DFT results

crystal  symmetry  method  energy of formation [eV/atom]
Na16W5Mo3O32  P-43m  BEEF-vdW  -2.19
Na4BaO3  C2/m  DFT (PBEsol)  -1.52
RbGaH2  Pnma  r2SCAN meta-GGA  -0.31
ZrFe2Ge2  I4/mmm  r2SCAN meta-GGA  -0.35